DFT results

We ran DD-PBE0 on r2SCAN geometries on cadmium interstitial in amorphous Si3N4 (E_F at midgap) (remark: not checked against measurements; a learned potential made the glass; no lower charge was tried; the guest binds to a flaw of the glass in some cells) and found that its thermodynamically stable charge state is 0.00 e. When an extra Ge atom in porous OSG (SiCOH) with CH3:Si = 2:3 (E_F at midgap) is calculated with PBEsol on r2SCAN geometries (remark: not checked against measurements; the glass is a bond-switching model; no lower charge was tried), the thermodynamically stable charge state is 0.00 e.